Q: What does PBE give for BiFeO2S (P4mm) (+3% uniaxial strain along [110])?
A: The largest spin moment on one atom is 3.417 μB, the energy relative to the unstrained cell is 7.526 meV/atom and the uniaxial stress, positive in tension is 4.823 GPa.

Q: What does PBE give for cubic BSc3Sn (Pm-3m) (uniaxially strained by -1% along [111]) (remark: without LO-TO splitting)?
A: The highest zone-center phonon frequency is 475 cm⁻¹.